Calculated properties

* ordered CdS<sub>0.2</sub>Te<sub>0.8</sub> (R3m, No. 160), -1.6% [1-100] uniaxial strain: MN12-SX calculated minimum direct band gap 0.982 eV
* ordered Sn<sub>0.125</sub>Ge<sub>0.625</sub>Si<sub>0.25</sub> (Pmm2, No. 25): HSE06 hybrid DFT calculated minimum direct band gap 0.837 eV